First-principles data

* monoclinic S1 Si2 Te3 (Cm, #8), hole carriers: HSE06 + spin-orbit coupling maximum PF/τ at 300 K 13 ×10¹⁰ W/(m K² s), maximum PF/τ at 600 K 25 ×10¹⁰ W/(m K² s), maximum PF/τ at 900 K 29 ×10¹⁰ W/(m K² s)